Calculated properties

Q: What does DFT-r2SCAN give for Au3Pd3Ti2 (No. 155)?
A: The volume-specific absorption cross-section σ_abs/V of a small sphere in H₂O (400–700 nm) is 9.4 μm²/μm³ and the volume-specific absorption cross-section σ_abs/V of a small sphere in H₂O (700–1350 nm) is 2.9 μm²/μm³.

Task: estimate the r²SCAN+rVV10 result for SnGeO3 (No. 14).
Answer: average volume of tin atoms by Bader partitioning 26.9 Å^3, average volume of germanium atoms by Bader partitioning 8.0 Å^3 and average volume of oxygen atoms by Bader partitioning 16.6 Å^3

Q: What does DFT-r2SCAN give for InNaRb2O3 (No. 67)?
A: The formation energy from the elements is -1.6 eV per atom.

Task: estimate the r²SCAN+rVV10 result for K2LiInP2 (Ibam).
Answer: m*_DOS (electrons) 0.44 m0, conduction-band effective DOS at 300 K 7.3e+18 per cm³, splitting between the lowest and second-lowest conduction bands 0.04 eV, hole effective mass mp* 0.96 m0, mh* (DOS) 1.5 m0 and effective density of states for holes at T = 300 K 4.6e+19 per cm³

Q: What does r²SCAN+rVV10 give for Cd2I3Br (No. 25)?
A: The average electron effective mass is 0.28 m0.

Q: What does DFT-r2SCAN give for Li2Sn(OH)6·2H2O (No. 14)?
A: The single-crystal elastic constant C44 is 21.2 GPa, the single-crystal elastic constant C55 is 18.0 GPa, the single-crystal elastic constant C66 is 18.8 GPa, the single-crystal elastic constant C15 is 7.9 GPa, the single-crystal elastic constant C25 is 2.2 GPa and the single-crystal elastic constant C35 is 7.4 GPa.

Task: estimate the DFT-r2SCAN result for Bi2Pd3RhO8 (P-1).
Answer: elastic shear modulus 58.8 GPa, modulus of elasticity 151 GPa, lateral contraction ratio ν 0.28, theoretical density 9.06 g/cm³, B 106 GPa and Ranganathan–Ostoja-Starzewski anisotropy index 0.53

Q: What does r²SCAN+U give for W2NpNaO8 (No. 82)?
A: The mean atomic volume is 14 Å3/atom.

Task: estimate the DFT-r2SCAN result for V4ZnAl (P4/mmm).
Answer: Vzz at the Zn nucleus -3.57 ×10²¹ V/m², ηQ(Zn) 0.00, modulus of the zinc nuclear quadrupole coupling e²Qq/h 10.5 MHz, highest zero-field quadrupole resonance frequency of the Zn nuclei 3.16 MHz, Vzz at the Al nucleus -1.50 ×10²¹ V/m² and ηQ(Al) 0.00

Q: What does r²SCAN shifted to the HSE06 gap give for La5Ta2O12 (C2/m)?
A: The zero-frequency electronic refractive index is 2.16, the clamped-ion dielectric permittivity ε(∞) is 4.66, the refractive index n (λ = 589 nm) is 1.97, the optical anisotropy Δn in the long-wavelength limit is 0.331, the Δn at 589 nm is 0.356 and the direct absorption onset at α = 1 μm⁻¹ is 1.69 eV.

Task: estimate the DFT-r2SCAN result for PbXe3F18P2 (No. 12).
Answer: non-SOC r2SCAN band gap 3.35 eV

Task: estimate the DFT-r2SCAN result for LaCo6Si6 (P6/mmm).
Answer: mean ε2 over 800–2500 nm (interband only, no Drude term) 28